Computed values

Task: estimate the VASP (PBE, full mesh) result for the Te–Sn defect in Si (thickness 2.7 µm, doping 2e14 cm⁻³).
Answer: position of the first defect level above the top of the valence band 0.551 eV, depth of the last level below the bottom of the conduction band 0.334 eV and log10 of the dark current density -17.2 A/cm²

Task: estimate the DFT code (r²SCAN) result for SnS–SnSe mixed crystal with 35% SnSe and Na impurities at a density of 10^19.2 cm⁻³ (growth conditions: 200 °C, anion share 1).
Answer: log10 of the hole concentration in cm⁻³ 19.24, acceptor ionization energy 0.00128 eV and supersaturation (μ − μ_sat) -0.112 eV

Task: estimate the r²SCAN result for C15 W2Hf(111).
Answer: work function Φ 3.08 eV

Task: estimate the r²SCAN result for PtNaAs(101) (I41md, No. 109).
Answer: surface energy γ 0.58 J m-2

Task: estimate the HSE06 result for SnAuTi (F-43m, No. 216).
Answer: theoretical band gap E_g 0.00 eV

Q: What does r²SCAN+rVV10 give for the (211) surface of antiperovskite La3InN (Pm-3m)?
A: The work function Φ is 2.63 eV.

Task: estimate the r²SCAN with core polarisation result for the NV⁻ colour centre in diamond strained by (+0.5, +0.5, 0)% with one back-position Si atom, 0.555% carbon-13 and 10% silicon-29.
Answer: isotropic ¹³C hyperfine coupling constant A_iso at C1 151 MHz

Q: What does r²SCAN give for ZrTiPd2 (Pmmn)?
A: The formation energy is -0.57 eV atom⁻¹.

Q: What does r²SCAN+rVV10 give for indium(I) chloride (P63/mmc, No. 194)?
A: The net spin moment is 0.00 Bohr magnetons per atom.

Q: What does r²SCAN give for Pt2PdTi (P4/nmm, No. 129)?
A: The net spin moment is 0.00 Bohr magnetons per atom.

Q: What does our DFT code (PBE-D4) give for ZIF(Cd) with Cl at ligand site 2 and N at sites 4 and 5?
A: The elastic modulus under isotropic strain is 6.68 GPa, the zero-frequency dielectric constant is 2.16 and the density is 1.02 g cm⁻³.

Task: estimate the r²SCAN result for InRuTh (Pnma, No. 62).
Answer: net spin moment 0.00 Bohr magnetons per atom